Calculated properties

1. Σ5 (430)/(100)[001] asymmetric tilt grain boundary in fcc Cu: PBEsol + Landauer transport (remark: the same calculation in r2SCAN missed its lab check) RA 0.213 fΩ m², 1 − T̄ for electrons incident from the (430) grain (T̄ = mean transmission probability) 21.6 %, 1 − T̄ for electrons incident from the (100) grain (T̄ = mean transmission probability) 17.4 %, Landauer–Büttiker conductance per unit area 0.9167 ×10¹⁵ S/m²
2. ruthenium (0001) bearing a complete H adlayer in the fcc positions, surface Ru atom (bonded to 2 H and 9 Ru; level with the adsorbate-free surface's top heavy atom; one of 2 alike) beside reacted 3-hexyne (turned into C6H11 (with H from the slab, on H and Ru)), coverage 0.99 per nm²: r2SCAN+rVV10 (remark: other products may be lower) min. Ru-H bond distance 1.89 angstrom, largest bond length d(Ru–H) 1.91 angstrom, minimum Ru–Ru bond length 2.58 angstrom, length of the longest ruthenium–ruthenium bond 2.72 angstrom
3. Ruddlesden-Popper-type Sr4Ti3O10, (001) film at 0% biaxial strain, space group Cmce, the ideal Ruddlesden-Popper cell's axes a ≤ b: GGA-PBEsol (remark: the same calculation in r2SCAN+rVV10 missed its lab check; r2SCAN+rVV10 missed a lab check of how strain shifts anatase's soft mode) soft phonon frequency for polarization along a 40 cm^-1, soft-mode frequency (E ∥ b) 40 cm^-1, soft-mode frequency ωs in the c direction 175 cm^-1, soft-mode fraction of the ionic dielectric tensor component ε_ion,aa 0.49, soft-mode fraction of the ionic dielectric constant along b 0.49, soft-mode fraction of the ionic dielectric constant along c 0.32
4. anatase-phase TiO2 with 1 Ti replaced by Ta and 1 O replaced by N in a cell of 16 formula units, lowest arrangement found, stress-free, space group Pm, the ideal anatase cell's axes a ≤ b: GGA-PBEsol (remark: the same calculation in r2SCAN+rVV10 missed its lab check) soft phonon frequency for polarization along a 230 cm^-1, soft-mode frequency (E ∥ b) 217 cm^-1, soft-mode frequency ωs in the c direction 309 cm^-1, soft-mode fraction of the ionic dielectric tensor component ε_ion,aa 0.68, soft-mode fraction of the ionic dielectric constant along b 0.29, soft-mode fraction of the ionic dielectric constant along c 0.13
5. Si–O bond cleavage in SiH(OH)2–OSiH3 (hydrogen silsesquioxane cluster model) by HF with H3O⁺ in aqueous solution, 3 further explicit waters, etchant at 1 mol/L, its parts already together, associative path: PBE0-D3(BJ)/SMD//B3LYP-D4 (remark: this method missed its lab check) Gibbs energy change ΔG for forming the prereaction complex from the separated reactants at 25 °C 25.0 kJ/mol, ΔG at 25 °C from the separated reactants to the first transition state (Si–F bond formation with hydrogen transfer) 62.4 kJ/mol, free energy of intermediate 1 (adduct) at 25 °C with respect to the separated reactants 41.7 kJ/mol, ΔG(separated reactants → TS2) at 25 °C (H transfer) 45.9 kJ/mol, ΔG of the second intermediate vs. separated reactants (adduct, 25 °C) 41.2 kJ/mol, Gibbs free energy change from the separated reactants to the product complex at 25 °C 10.6 kJ/mol
6. gas-phase EI fragmentation pathway SbFBr2 + e⁻ → SbBr2 + F⁺ + 2e⁻: ωB97M-V//ωB97X-D3(BJ) (remark: not checked against measurements) Eth (thermochemical, 0 K) 21.93 eV
7. 7 at.% F-doped silica glass (SiOF) modeled as Si36F8O68, reaction Si-O + HF → Si-F + H-O of one molecule with one Si-O bond, at one 1.63 Å bond picked for a low transition state, with the attacked Si bonded to 4 O, and the leaving O to 2 Si at an angle of 132° to the bond, at the transition state: r2SCAN+rVV10 (remark: the glass is a bond-switching model; the highest of 2 saddles) imaginary frequency (rest of the glass fixed) 611 cm^-1, leaving-group distance d(Si–O_lg) at the attacked Si 1.77 angstrom, r(Si_attacked–F_molecule) 1.93 angstrom, distance between the F of the molecule and the transferred H 1.26 angstrom, r(leaving O···transferred H) 1.13 angstrom
8. VSi2 (space group No. 180), off-center C on the V site: LAK + defect scattering theory (remark: not checked against measurements; only the initial slope, as a whole at.% may add far less) direction-averaged residual resistivity per atomic percent in the dilute limit 74.5 μΩ cm per at.%
9. bare TiO2 anatase (101) surface, surface Ti atom (bonded to 5 O, and to Cl of the adsorbate; 0.4 Å below the adsorbate-free surface's top heavy atom) beside reacted SiMe3Cl (split into C3H9Si (on O) and Cl (on Ti)), coverage 0.86 per nm²: r2SCAN ΔSCF on r2SCAN+rVV10 geometries (remark: its lab check passed, but had no case like this; other products may be lower; less sure for a transition metal in a compound) Ti 2p3/2 CLS relative to the substrate component -0.07 eV, Ti 2p3/2 BE shift from the substrate line (initial-state part only) -0.17 eV, Ti 2p3/2 XPS shift due to final-state effects, measured from the substrate's own peak 0.10 eV
10. low-density amorphous InGaZnO4 (5.24 g/cm³), In atom (neighbours O at 2.06, 2.08, 2.16, 2.16 and 2.23 Å; nearest metal In at 3.21 Å; 4.41 Å from the defect) at an O vacancy (charge +1; the missing O was bonded to 1 In and 2 Zn; nearest metals Zn at 2.0 Å, In at 2.2 Å, Zn at 2.9 Å, Ga at 3.1 Å and Ga at 3.3 Å): r²SCAN (remark: not checked against measurements; a learned potential made the glass; it may ionize in a larger cell; this method's Ga and In couplings were 30 to 70% too small in two measured radicals; the isotropic part lacks core polarization; this form is never the stable one in HSE06) ¹¹⁵In isotropic hyperfine coupling constant 250 MHz, ¹¹⁵In A-tensor principal value (smallest by absolute value) 248 MHz, ¹¹⁵In HFCC (intermediate-magnitude principal component) 249 MHz, ¹¹⁵In hyperfine interaction along the principal axis of strongest coupling 251 MHz
11. SiO2 (amorphous, surface OH: 4.1 nm⁻²), band of the bend of CH bonded to two C and Hf (the 2nd highest in wavenumber of 6 such; one mode per cell) at the reacting site after the step O-H* + O-Hf(C5H5)(NMe2)2* → (O)2Hf(C5H5)(NMe2)* + HNMe2 (earlier: HfCp(NMe2)3 binds at O-H and loses NMe2 as HNMe2), 1.5 nm² cell: rev-vdW-DF2 (remark: such values missed their lab check in r2SCAN+rVV10; one small patch, and a learned potential made the glass; the product may have lower forms) ν̃_harm 1245 cm^-1
12. gaseous HOI, name: hypoiodous acid: binary-encounter-Bethe (BEB) theory on Hartree-Fock orbitals with an ωB97M-V threshold (remark: not checked against measurements) electron-impact ionization rate constant (Maxwellian EEDF, Te = 2 eV) 2.9e-16 m³/s, electron-impact ionization rate constant (Maxwellian EEDF, Te = 3 eV) 2.1e-15 m³/s, electron-impact ionization rate constant (Maxwellian EEDF, Te = 5 eV) 1.2e-14 m³/s, electron-impact ionization rate constant (Maxwellian EEDF, Te = 10 eV) 5.4e-14 m³/s